Relaxed structures from a DFT study of interstitial N at the ⟨100⟩ edge dislocation in Ta (Im-3m)

They can include metastable forms and reference structures, such as a clean host or a free molecule. Learned potentials proposed many of the starting structures, and made any amorphous part.

The defect in the dipole's cell (NTa408), relaxed in PBEsol with the first 198 atoms held:
409
Lattice="28.0768 0 0 0.112 27.8346 2.3206 0 0 9.2825" pbc="T T T"
Ta 12.309 1.242 2.318
Ta 5.327 1.472 2.318
Ta 8.729 1.502 2.318
Ta 14.313 3.249 2.318
Ta 3.347 3.497 2.319
Ta 10.697 3.538 2.317
Ta 7.019 3.828 2.317
Ta 16.106 5.436 2.319
Ta 19.435 5.353 2.319
Ta 26.097 5.458 2.318
Ta 1.37 5.593 2.318
Ta 12.763 5.572 2.317
Ta 4.778 5.749 2.321
Ta 9.258 5.774 2.313
Ta 17.836 7.697 2.318
Ta 21.106 7.659 2.319
Ta 24.381 7.711 2.319
Ta 14.589 7.81 2.318
Ta 27.636 7.831 2.318
Ta 2.739 8.019 2.319
Ta 11.427 8.005 2.315
Ta 5.71 8.284 2.317
Ta 8.484 8.375 2.315
Ta 19.503 10.005 2.319
Ta 22.727 10.01 2.32
Ta 16.317 10.117 2.317
Ta 25.921 10.127 2.32
Ta 0.963 10.323 2.319
Ta 13.211 10.316 2.317
Ta 4.005 10.595 2.318
Ta 10.188 10.617 2.316
Ta 7.082 10.804 2.316
Ta 14.852 12.637 2.318
Ta 2.404 12.882 2.318
Ta 11.787 12.89 2.317
Ta 5.515 13.109 2.318
Ta 8.672 13.114 2.316
Ta 13.373 15.198 2.319
Ta 10.266 15.406 2.318
Ta 7.101 15.495 2.317
Ta 11.908 17.718 2.32
Ta 8.721 17.83 2.318
Ta 10.388 20.138 2.319
Ta 7.118 20.176 2.318
Ta 8.789 22.482 2.318
Ta 10.51 24.734 2.319
Ta 7.131 24.783 2.318
Ta 12.273 26.921 2.318
Ta 5.442 27.041 2.318
Ta 8.841 27.06 2.318
Ta 10.469 1.425 4.638
Ta 7.043 1.525 4.638
Ta 16.023 3.164 4.639
Ta 12.562 3.352 4.638
Ta 5.207 3.688 4.639
Ta 8.789 3.801 4.638
Ta 21.1 5.344 4.639
Ta 17.769 5.387 4.64
Ta 14.436 5.5 4.639
Ta 27.765 5.52 4.638
Ta 11.097 5.629 4.637
Ta 3.053 5.663 4.64
Ta 6.778 5.936 4.645
Ta 16.206 7.748 4.639
Ta 19.47 7.666 4.639
Ta 22.744 7.674 4.64
Ta 26.014 7.767 4.639
Ta 1.161 7.909 4.639
Ta 12.992 7.902 4.637
Ta 4.266 8.111 4.638
Ta 9.918 8.076 4.635
Ta 7.119 8.6 4.637
Ta 17.903 10.046 4.639
Ta 21.115 9.994 4.641
Ta 24.33 10.056 4.641
Ta 14.75 10.207 4.638
Ta 27.495 10.216 4.64
Ta 2.487 10.444 4.639
Ta 11.692 10.442 4.636
Ta 5.509 10.768 4.638
Ta 8.679 10.779 4.637
Ta 16.396 12.52 4.639
Ta 13.315 12.758 4.638
Ta 3.943 13.016 4.638
Ta 10.246 13.026 4.637
Ta 7.096 13.143 4.637
Ta 11.829 15.316 4.639
Ta 5.514 15.464 4.637
Ta 8.687 15.472 4.638
Ta 7.109 17.841 4.638
Ta 10.322 17.789 4.639
Ta 12.018 20.087 4.639
Ta 8.754 20.169 4.639
Ta 10.455 22.448 4.638
Ta 7.124 22.491 4.639
Ta 12.202 24.671 4.639
Ta 8.823 24.775 4.639
Ta 10.546 27.007 4.639
Ta 7.143 27.07 4.639
Ta 12.309 1.242 6.959
Ta 5.327 1.472 6.959
Ta 8.729 1.501 6.959
Ta 14.313 3.249 6.96
Ta 3.347 3.497 6.96
Ta 10.697 3.538 6.958
Ta 7.019 3.828 6.959
Ta 16.106 5.436 6.96
Ta 19.435 5.353 6.96
Ta 26.097 5.458 6.959
Ta 1.37 5.593 6.959
Ta 12.763 5.572 6.958
Ta 4.778 5.749 6.962
Ta 9.258 5.774 6.954
Ta 17.836 7.697 6.96
Ta 21.106 7.659 6.961
Ta 24.381 7.711 6.96
Ta 14.589 7.81 6.959
Ta 27.636 7.831 6.959
Ta 2.739 8.019 6.96
Ta 11.427 8.005 6.956
Ta 5.71 8.284 6.958
Ta 8.484 8.375 6.956
Ta 19.503 10.005 6.96
Ta 22.727 10.01 6.962
Ta 16.317 10.117 6.959
Ta 25.921 10.127 6.961
Ta 0.963 10.323 6.96
Ta 13.211 10.316 6.958
Ta 4.005 10.595 6.959
Ta 10.188 10.617 6.957
Ta 7.082 10.804 6.958
Ta 14.852 12.637 6.959
Ta 2.404 12.882 6.959
Ta 11.787 12.89 6.958
Ta 5.515 13.109 6.959
Ta 8.672 13.114 6.957
Ta 13.373 15.198 6.96
Ta 10.266 15.406 6.959
Ta 7.101 15.495 6.958
Ta 11.908 17.718 6.961
Ta 8.721 17.83 6.959
Ta 10.388 20.138 6.96
Ta 7.118 20.176 6.959
Ta 8.789 22.482 6.959
Ta 10.51 24.734 6.96
Ta 7.131 24.783 6.959
Ta 12.273 26.921 6.959
Ta 5.442 27.041 6.959
Ta 8.841 27.06 6.96
Ta 10.469 1.425 9.279
Ta 7.043 1.525 9.279
Ta 16.023 3.164 9.28
Ta 12.562 3.352 9.279
Ta 5.206 3.688 9.28
Ta 8.789 3.801 9.279
Ta 21.1 5.343 9.28
Ta 17.769 5.387 9.281
Ta 14.436 5.5 9.28
Ta 27.765 5.52 9.279
Ta 11.097 5.629 9.277
Ta 3.053 5.663 9.281
Ta 6.778 5.936 9.285
Ta 16.206 7.748 9.28
Ta 19.47 7.666 9.28
Ta 22.744 7.674 9.281
Ta 26.014 7.767 9.28
Ta 1.161 7.909 9.28
Ta 12.992 7.902 9.277
Ta 4.266 8.111 9.279
Ta 9.918 8.076 9.276
Ta 7.119 8.6 9.277
Ta 17.903 10.046 9.279
Ta 21.115 9.994 9.281
Ta 24.33 10.056 9.282
Ta 14.75 10.207 9.279
Ta 27.495 10.216 9.28
Ta 2.487 10.444 9.28
Ta 11.692 10.442 9.277
Ta 5.509 10.768 9.279
Ta 8.679 10.779 9.277
Ta 16.395 12.52 9.279
Ta 13.315 12.758 9.279
Ta 3.943 13.016 9.279
Ta 10.246 13.026 9.278
Ta 7.096 13.143 9.278
Ta 11.829 15.316 9.28
Ta 5.514 15.464 9.278
Ta 8.687 15.472 9.279
Ta 7.109 17.841 9.278
Ta 10.322 17.789 9.28
Ta 12.018 20.087 9.28
Ta 8.754 20.169 9.28
Ta 10.455 22.448 9.279
Ta 7.125 22.491 9.279
Ta 12.202 24.671 9.28
Ta 8.823 24.775 9.28
Ta 10.546 27.007 9.279
Ta 7.143 27.07 9.279
Ta 19.384 0.773 2.318
Ta 22.778 0.798 2.32
Ta 15.952 0.913 2.319
Ta 26.239 0.968 2.319
Ta 1.749 1.226 2.318
Ta 17.715 3.101 2.318
Ta 21.088 3.052 2.319
Ta 24.468 3.127 2.318
Ta 27.881 3.276 2.318
Ta 22.763 5.365 2.319
Ta 21.126 12.335 2.318
Ta 17.957 12.423 2.317
Ta 24.295 12.437 2.32
Ta 27.404 12.645 2.319
Ta 19.55 14.704 2.318
Ta 22.713 14.723 2.315
Ta 16.432 14.938 2.317
Ta 25.818 14.965 2.318
Ta 0.814 15.197 2.318
Ta 3.93 15.398 2.317
Ta 21.128 17.008 2.31
Ta 18.022 17.202 2.315
Ta 24.204 17.254 2.318
Ta 15.005 17.517 2.32
Ta 27.246 17.522 2.323
Ta 2.301 17.705 2.315
Ta 5.499 17.822 2.316
Ta 19.705 19.447 2.344
Ta 22.467 19.523 2.283
Ta 16.785 19.826 2.322
Ta 25.482 19.829 2.329
Ta 0.596 20 2.313
Ta 13.633 20.027 2.32
Ta 3.85 20.118 2.316
Ta 18.972 22.056 2.274
Ta 26.898 22.248 2.291
Ta 15.462 22.267 2.324
Ta 2.14 22.377 2.316
Ta 12.118 22.4 2.319
Ta 5.463 22.468 2.317
Ta 21.227 24.001 2.317
Ta 17.529 24.296 2.315
Ta 24.9 24.345 2.329
Ta 0.366 24.578 2.31
Ta 13.913 24.588 2.321
Ta 3.765 24.716 2.316
Ta 19.5 26.326 2.314
Ta 22.905 26.358 2.335
Ta 15.917 26.594 2.318
Ta 26.491 26.631 2.314
Ta 1.997 26.892 2.313
Ta 23.463 22.05 2.422
Ta 17.681 0.827 4.641
Ta 21.081 0.76 4.643
Ta 24.494 0.859 4.639
Ta 14.162 1.058 4.639
Ta 28.017 1.086 4.642
Ta 3.557 1.364 4.64
Ta 19.4 3.06 4.64
Ta 22.78 3.074 4.638
Ta 26.162 3.192 4.641
Ta 1.551 3.378 4.64
Ta 24.43 5.409 4.64
Ta 19.537 12.354 4.64
Ta 22.714 12.367 4.641
Ta 25.86 12.529 4.64
Ta 0.864 12.764 4.639
Ta 21.13 14.669 4.641
Ta 17.97 14.79 4.641
Ta 24.283 14.823 4.64
Ta 14.906 15.076 4.64
Ta 27.348 15.089 4.639
Ta 2.36 15.31 4.639
Ta 19.52 17.004 4.641
Ta 22.711 17.039 4.64
Ta 16.52 17.388 4.641
Ta 25.71 17.432 4.639
Ta 0.722 17.624 4.639
Ta 13.47 17.628 4.64
Ta 3.893 17.774 4.636
Ta 21.084 19.109 4.641
Ta 18.29 19.742 4.642
Ta 15.23 19.94 4.641
Ta 23.876 19.863 4.639
Ta 27.098 19.915 4.639
Ta 2.224 20.063 4.639
Ta 5.48 20.157 4.638
Ta 21.183 21.775 4.637
N 23.285 21.967 4.638
Ta 17.16 22.205 4.641
Ta 25.406 22.212 4.638
Ta 0.48 22.322 4.64
Ta 13.791 22.34 4.639
Ta 3.799 22.427 4.639
Ta 19.414 24.05 4.639
Ta 23.021 24.129 4.639
Ta 15.681 24.476 4.64
Ta 26.748 24.536 4.639
Ta 2.08 24.657 4.639
Ta 5.443 24.761 4.639
Ta 21.175 26.309 4.639
Ta 17.756 26.414 4.639
Ta 24.685 26.502 4.64
Ta 0.235 26.785 4.639
Ta 14.067 26.775 4.638
Ta 3.732 26.983 4.638
Ta 19.704 19.448 6.941
Ta 25.483 19.828 6.949
Ta 23.465 22.05 6.854
Ta 24.901 24.346 6.948
Ta 22.904 26.358 6.944
Ta 19.384 0.773 6.96
Ta 22.78 0.788 6.961
Ta 15.954 0.913 6.96
Ta 26.237 0.954 6.96
Ta 1.742 1.221 6.959
Ta 21.092 3.049 6.96
Ta 17.714 3.101 6.96
Ta 24.463 3.119 6.96
Ta 27.883 3.277 6.96
Ta 22.763 5.364 6.96
Ta 21.126 12.335 6.963
Ta 17.957 12.424 6.962
Ta 24.295 12.438 6.961
Ta 27.403 12.645 6.96
Ta 19.55 14.705 6.964
Ta 22.714 14.724 6.964
Ta 16.432 14.938 6.963
Ta 25.818 14.966 6.961
Ta 0.814 15.197 6.96
Ta 3.93 15.398 6.957
Ta 21.128 17.009 6.971
Ta 18.021 17.202 6.966
Ta 24.203 17.254 6.961
Ta 15.004 17.517 6.96
Ta 27.246 17.522 6.956
Ta 2.301 17.705 6.961
Ta 5.499 17.822 6.958
Ta 22.467 19.525 6.997
Ta 16.785 19.827 6.963
Ta 0.596 20 6.966
Ta 13.633 20.027 6.959
Ta 3.85 20.118 6.96
Ta 18.973 22.057 7.012
Ta 26.897 22.249 6.988
Ta 15.461 22.268 6.956
Ta 2.14 22.377 6.964
Ta 12.118 22.401 6.959
Ta 5.463 22.468 6.96
Ta 21.227 24.001 6.962
Ta 17.529 24.296 6.964
Ta 0.366 24.578 6.968
Ta 13.913 24.588 6.957
Ta 3.765 24.716 6.962
Ta 19.5 26.327 6.965
Ta 15.917 26.593 6.961
Ta 26.492 26.631 6.965
Ta 1.997 26.891 6.964
Ta 17.681 0.827 9.279
Ta 21.081 0.759 9.277
Ta 24.494 0.858 9.282
Ta 14.162 1.058 9.281
Ta 28.017 1.086 9.278
Ta 3.558 1.363 9.278
Ta 19.4 3.06 9.28
Ta 22.78 3.074 9.282
Ta 26.162 3.192 9.278
Ta 1.551 3.378 9.28
Ta 24.43 5.409 9.279
Ta 19.539 12.36 9.281
Ta 22.715 12.37 9.282
Ta 25.86 12.53 9.281
Ta 0.866 12.763 9.28
Ta 21.135 14.686 9.281
Ta 17.976 14.8 9.282
Ta 24.283 14.825 9.281
Ta 14.903 15.072 9.28
Ta 27.351 15.082 9.281
Ta 2.363 15.309 9.28
Ta 19.532 17.048 9.281
Ta 22.704 17.082 9.281
Ta 16.518 17.383 9.282
Ta 25.723 17.405 9.28
Ta 0.722 17.62 9.28
Ta 13.469 17.627 9.281
Ta 3.895 17.775 9.278
Ta 21.041 19.254 9.282
Ta 18.272 19.744 9.284
Ta 23.938 19.753 9.28
Ta 15.221 19.932 9.282
Ta 27.055 19.929 9.28
Ta 2.218 20.059 9.28
Ta 5.482 20.157 9.279
Ta 21.523 21.898 9.275
Ta 17.113 22.214 9.282
Ta 25.177 22.173 9.28
Ta 0.474 22.315 9.281
Ta 13.785 22.337 9.281
Ta 3.798 22.426 9.28
Ta 19.467 24.034 9.281
Ta 23.052 24.132 9.28
Ta 15.65 24.49 9.281
Ta 26.67 24.465 9.28
Ta 2.071 24.653 9.281
Ta 5.448 24.761 9.28
Ta 21.198 26.305 9.281
Ta 17.759 26.403 9.28
Ta 24.664 26.473 9.281
Ta 0.217 26.764 9.28
Ta 14.061 26.779 9.28
Ta 3.732 26.983 9.28

The defect in the dipole's cell (NTa408), relaxed in PBEsol with the first 196 atoms held:
409
Lattice="28.0768 0 0 0.112 27.8346 2.3206 0 0 9.2825" pbc="T T T"
Ta 1.74 1.215 2.318
Ta 5.327 1.472 2.318
Ta 27.883 3.274 2.318
Ta 3.347 3.497 2.319
Ta 7.019 3.828 2.317
Ta 26.097 5.458 2.318
Ta 1.37 5.593 2.318
Ta 4.778 5.749 2.321
Ta 9.258 5.774 2.313
Ta 21.106 7.659 2.319
Ta 24.381 7.711 2.319
Ta 14.589 7.81 2.318
Ta 27.636 7.831 2.318
Ta 2.739 8.019 2.319
Ta 11.427 8.005 2.315
Ta 5.71 8.284 2.317
Ta 8.484 8.375 2.315
Ta 19.503 10.005 2.319
Ta 22.727 10.01 2.32
Ta 16.317 10.117 2.317
Ta 25.921 10.127 2.32
Ta 0.963 10.323 2.319
Ta 13.211 10.316 2.317
Ta 4.005 10.595 2.318
Ta 10.188 10.617 2.316
Ta 7.082 10.804 2.316
Ta 21.123 12.34 2.32
Ta 17.958 12.429 2.319
Ta 24.292 12.435 2.32
Ta 14.852 12.637 2.318
Ta 27.404 12.641 2.318
Ta 2.404 12.882 2.318
Ta 11.787 12.89 2.317
Ta 5.515 13.109 2.318
Ta 8.672 13.114 2.316
Ta 25.821 14.953 2.319
Ta 0.821 15.194 2.319
Ta 3.933 15.4 2.317
Ta 10.266 15.406 2.318
Ta 7.101 15.495 2.317
Ta 27.261 17.512 2.319
Ta 2.303 17.708 2.317
Ta 5.497 17.825 2.317
Ta 0.589 20.003 2.319
Ta 3.844 20.124 2.318
Ta 2.127 22.377 2.32
Ta 5.461 22.47 2.318
Ta 3.756 24.713 2.319
Ta 1.984 26.882 2.318
Ta 5.442 27.041 2.318
Ta 28.016 1.079 4.639
Ta 3.553 1.359 4.638
Ta 7.043 1.525 4.638
Ta 1.551 3.376 4.639
Ta 5.207 3.688 4.639
Ta 27.765 5.52 4.638
Ta 3.053 5.663 4.64
Ta 6.778 5.936 4.645
Ta 19.47 7.666 4.639
Ta 22.744 7.674 4.64
Ta 26.014 7.767 4.639
Ta 1.161 7.909 4.639
Ta 12.992 7.902 4.637
Ta 4.266 8.111 4.638
Ta 9.918 8.076 4.635
Ta 7.119 8.6 4.637
Ta 17.903 10.046 4.639
Ta 21.115 9.994 4.641
Ta 24.33 10.056 4.641
Ta 14.75 10.207 4.638
Ta 27.495 10.216 4.64
Ta 2.487 10.444 4.639
Ta 11.692 10.442 4.636
Ta 5.509 10.768 4.638
Ta 8.679 10.779 4.637
Ta 19.537 12.363 4.64
Ta 22.71 12.371 4.641
Ta 16.396 12.52 4.639
Ta 25.858 12.526 4.64
Ta 0.867 12.76 4.639
Ta 13.315 12.758 4.638
Ta 3.943 13.016 4.638
Ta 10.246 13.026 4.637
Ta 7.096 13.143 4.637
Ta 24.281 14.818 4.64
Ta 27.358 15.074 4.639
Ta 2.367 15.309 4.639
Ta 5.514 15.464 4.637
Ta 8.687 15.472 4.638
Ta 0.729 17.618 4.639
Ta 3.894 17.779 4.637
Ta 7.109 17.841 4.638
Ta 2.21 20.068 4.639
Ta 5.48 20.161 4.638
Ta 3.793 22.427 4.64
Ta 2.06 24.647 4.64
Ta 5.441 24.76 4.639
Ta 3.726 26.98 4.638
Ta 1.74 1.215 6.959
Ta 5.327 1.472 6.959
Ta 27.883 3.274 6.959
Ta 3.347 3.497 6.96
Ta 7.019 3.828 6.959
Ta 26.097 5.458 6.959
Ta 1.37 5.593 6.959
Ta 4.778 5.749 6.962
Ta 9.258 5.774 6.954
Ta 21.106 7.659 6.961
Ta 24.381 7.711 6.96
Ta 14.589 7.81 6.959
Ta 27.636 7.831 6.959
Ta 2.739 8.019 6.96
Ta 11.427 8.005 6.956
Ta 5.71 8.284 6.958
Ta 8.484 8.375 6.956
Ta 19.503 10.005 6.96
Ta 22.727 10.01 6.962
Ta 16.317 10.117 6.959
Ta 25.921 10.127 6.961
Ta 0.963 10.323 6.96
Ta 13.211 10.316 6.958
Ta 4.005 10.595 6.959
Ta 10.188 10.617 6.957
Ta 7.082 10.804 6.958
Ta 21.123 12.34 6.962
Ta 17.958 12.429 6.96
Ta 24.292 12.435 6.961
Ta 14.852 12.637 6.959
Ta 27.404 12.641 6.96
Ta 2.404 12.882 6.959
Ta 11.787 12.89 6.958
Ta 5.515 13.109 6.959
Ta 8.672 13.114 6.957
Ta 25.821 14.953 6.96
Ta 0.821 15.194 6.96
Ta 3.933 15.4 6.958
Ta 10.266 15.406 6.959
Ta 7.101 15.495 6.958
Ta 27.261 17.512 6.96
Ta 2.303 17.708 6.959
Ta 5.497 17.825 6.958
Ta 0.589 20.003 6.96
Ta 3.844 20.124 6.959
Ta 2.127 22.377 6.961
Ta 5.461 22.47 6.96
Ta 3.756 24.713 6.96
Ta 1.984 26.882 6.959
Ta 5.442 27.041 6.959
Ta 28.016 1.079 9.28
Ta 3.553 1.359 9.279
Ta 7.043 1.525 9.279
Ta 1.551 3.376 9.28
Ta 5.206 3.688 9.28
Ta 27.765 5.52 9.279
Ta 3.053 5.663 9.281
Ta 6.778 5.936 9.285
Ta 19.47 7.666 9.28
Ta 22.744 7.674 9.281
Ta 26.014 7.767 9.28
Ta 1.161 7.909 9.28
Ta 12.992 7.902 9.277
Ta 4.266 8.111 9.279
Ta 9.918 8.076 9.276
Ta 7.119 8.6 9.277
Ta 17.903 10.046 9.279
Ta 21.115 9.994 9.281
Ta 24.33 10.056 9.282
Ta 14.75 10.207 9.279
Ta 27.495 10.216 9.28
Ta 2.487 10.444 9.28
Ta 11.692 10.442 9.277
Ta 5.509 10.768 9.279
Ta 8.679 10.779 9.277
Ta 19.537 12.363 9.281
Ta 22.71 12.371 9.282
Ta 16.395 12.52 9.279
Ta 25.858 12.526 9.28
Ta 0.867 12.76 9.28
Ta 13.315 12.758 9.279
Ta 3.943 13.016 9.279
Ta 10.246 13.026 9.278
Ta 7.096 13.143 9.278
Ta 24.282 14.818 9.281
Ta 27.358 15.074 9.28
Ta 2.367 15.309 9.279
Ta 5.514 15.464 9.278
Ta 8.687 15.472 9.279
Ta 0.729 17.618 9.28
Ta 3.894 17.779 9.278
Ta 7.109 17.841 9.278
Ta 2.21 20.068 9.28
Ta 5.48 20.161 9.279
Ta 3.793 22.427 9.28
Ta 2.06 24.647 9.28
Ta 5.441 24.76 9.28
Ta 3.726 26.98 9.279
Ta 17.521 24.292 2.219
Ta 19.374 0.764 2.318
Ta 22.786 0.793 2.319
Ta 15.964 0.908 2.319
Ta 26.243 0.955 2.319
Ta 12.299 1.25 2.318
Ta 8.723 1.505 2.317
Ta 21.095 3.049 2.319
Ta 17.717 3.097 2.318
Ta 24.468 3.123 2.318
Ta 14.315 3.248 2.318
Ta 10.695 3.542 2.317
Ta 19.435 5.348 2.319
Ta 16.109 5.432 2.319
Ta 22.764 5.366 2.319
Ta 12.765 5.574 2.317
Ta 17.836 7.696 2.318
Ta 19.551 14.718 2.321
Ta 22.711 14.721 2.319
Ta 16.436 14.945 2.319
Ta 13.373 15.198 2.319
Ta 21.149 17.019 2.321
Ta 18.035 17.214 2.322
Ta 24.222 17.236 2.32
Ta 15.016 17.522 2.32
Ta 11.909 17.716 2.322
Ta 8.72 17.827 2.318
Ta 19.747 19.432 2.333
Ta 22.522 19.546 2.316
Ta 16.806 19.838 2.301
Ta 25.492 19.814 2.32
Ta 13.637 20.022 2.323
Ta 10.383 20.134 2.322
Ta 7.116 20.173 2.317
Ta 18.991 22.034 2.342
Ta 23.468 22.076 2.334
Ta 26.859 22.243 2.318
Ta 15.448 22.266 2.324
Ta 12.108 22.393 2.323
Ta 8.782 22.479 2.32
Ta 21.236 23.997 2.333
Ta 24.881 24.341 2.318
Ta 0.344 24.561 2.318
Ta 13.869 24.596 2.343
Ta 10.501 24.734 2.319
Ta 7.13 24.782 2.318
Ta 19.503 26.337 2.326
Ta 22.904 26.367 2.323
Ta 15.894 26.603 2.32
Ta 26.49 26.62 2.32
Ta 12.25 26.938 2.326
Ta 8.833 27.062 2.319
Ta 21.086 0.768 4.636
Ta 24.502 0.857 4.638
Ta 14.158 1.069 4.633
Ta 10.455 1.435 4.635
Ta 19.402 3.056 4.635
Ta 22.785 3.076 4.637
Ta 16.028 3.165 4.637
Ta 26.165 3.19 4.638
Ta 12.561 3.357 4.636
Ta 8.785 3.806 4.637
Ta 21.1 5.345 4.638
Ta 17.77 5.387 4.64
Ta 24.431 5.409 4.638
Ta 14.439 5.503 4.638
Ta 11.098 5.63 4.636
Ta 16.206 7.749 4.638
Ta 21.128 14.687 4.641
Ta 17.977 14.808 4.641
Ta 14.91 15.08 4.639
Ta 11.83 15.314 4.639
Ta 19.544 17.05 4.641
Ta 22.718 17.06 4.639
Ta 16.535 17.397 4.641
Ta 25.739 17.388 4.639
Ta 13.479 17.632 4.639
Ta 10.322 17.787 4.639
Ta 21.115 19.223 4.641
Ta 23.964 19.717 4.64
Ta 18.306 19.77 4.642
Ta 15.252 19.942 4.641
Ta 27.069 19.922 4.639
Ta 12.015 20.083 4.638
Ta 8.75 20.167 4.639
Ta 21.43 21.885 4.636
Ta 17.144 22.226 4.641
Ta 25.185 22.167 4.638
Ta 0.464 22.315 4.64
Ta 13.788 22.334 4.639
Ta 10.448 22.441 4.638
Ta 7.121 22.49 4.639
Ta 19.43 24.028 4.639
Ta 23.023 24.144 4.639
Ta 15.66 24.488 4.64
Ta 26.678 24.46 4.639
Ta 12.189 24.671 4.639
Ta 8.817 24.774 4.639
Ta 21.181 26.306 4.639
Ta 17.748 26.382 4.64
Ta 24.68 26.479 4.639
Ta 0.211 26.757 4.638
Ta 14.057 26.788 4.639
Ta 10.534 27.012 4.639
Ta 7.138 27.071 4.639
Ta 17.679 0.825 4.655
Ta 18.992 22.032 6.945
Ta 23.469 22.075 6.94
Ta 21.237 23.997 6.945
Ta 13.87 24.596 6.936
Ta 19.406 0.806 6.96
Ta 22.79 0.798 6.96
Ta 15.939 0.946 6.96
Ta 26.241 0.956 6.96
Ta 12.285 1.269 6.959
Ta 8.724 1.504 6.959
Ta 17.72 3.108 6.96
Ta 21.097 3.053 6.96
Ta 24.47 3.124 6.959
Ta 14.314 3.256 6.96
Ta 10.69 3.546 6.958
Ta 16.107 5.441 6.96
Ta 19.438 5.358 6.96
Ta 22.764 5.367 6.96
Ta 12.767 5.573 6.958
Ta 17.836 7.698 6.96
Ta 19.551 14.718 6.962
Ta 22.711 14.721 6.961
Ta 16.436 14.945 6.962
Ta 13.373 15.198 6.959
Ta 21.149 17.018 6.96
Ta 18.035 17.214 6.959
Ta 24.222 17.237 6.958
Ta 15.016 17.522 6.961
Ta 11.908 17.717 6.958
Ta 8.72 17.827 6.959
Ta 19.748 19.431 6.951
Ta 22.522 19.547 6.964
Ta 16.805 19.838 6.983
Ta 25.493 19.814 6.958
Ta 13.636 20.023 6.955
Ta 10.383 20.134 6.956
Ta 7.116 20.173 6.959
Ta 26.859 22.243 6.96
Ta 15.448 22.265 6.957
Ta 12.108 22.393 6.955
Ta 8.782 22.479 6.957
Ta 24.882 24.341 6.958
Ta 0.344 24.561 6.96
Ta 10.501 24.734 6.959
Ta 7.13 24.782 6.959
Ta 19.502 26.337 6.952
Ta 22.904 26.367 6.955
Ta 15.895 26.603 6.96
Ta 26.491 26.62 6.959
Ta 12.251 26.938 6.951
Ta 8.833 27.062 6.959
Ta 17.522 24.292 7.061
Ta 17.679 0.825 9.265
Ta 21.087 0.768 9.283
Ta 24.502 0.856 9.283
Ta 14.158 1.069 9.287
Ta 10.455 1.435 9.283
Ta 19.402 3.056 9.285
Ta 22.785 3.076 9.282
Ta 16.028 3.165 9.282
Ta 26.165 3.19 9.28
Ta 12.56 3.357 9.282
Ta 8.785 3.806 9.28
Ta 21.101 5.345 9.283
Ta 17.77 5.387 9.281
Ta 24.432 5.409 9.28
Ta 14.439 5.503 9.282
Ta 11.098 5.63 9.278
Ta 16.206 7.75 9.281
Ta 21.128 14.687 9.282
Ta 17.976 14.806 9.282
Ta 14.909 15.078 9.281
Ta 11.83 15.315 9.28
Ta 19.545 17.049 9.282
Ta 22.72 17.058 9.281
Ta 16.536 17.394 9.282
Ta 25.74 17.388 9.28
Ta 13.474 17.628 9.281
Ta 10.322 17.787 9.28
Ta 21.104 19.217 9.282
Ta 23.967 19.713 9.281
Ta 18.34 19.751 9.283
Ta 15.22 19.918 9.282
Ta 27.065 19.927 9.28
Ta 12.011 20.085 9.28
Ta 8.753 20.165 9.28
Ta 21.594 21.85 9.276
Ta 17.091 22.206 9.281
Ta 25.166 22.168 9.28
Ta 0.46 22.315 9.281
Ta 13.747 22.308 9.28
Ta 10.445 22.447 9.28
Ta 7.124 22.489 9.28
Ta 19.606 23.977 9.28
Ta 23.024 24.157 9.28
N 17.531 24.306 9.281
Ta 15.441 24.533 9.281
Ta 26.674 24.457 9.279
Ta 12.196 24.676 9.28
Ta 8.819 24.773 9.28
Ta 21.2 26.321 9.279
Ta 17.761 26.42 9.281
Ta 24.682 26.481 9.28
Ta 0.208 26.757 9.279
Ta 13.991 26.851 9.28
Ta 10.534 27.014 9.28
Ta 7.141 27.07 9.28
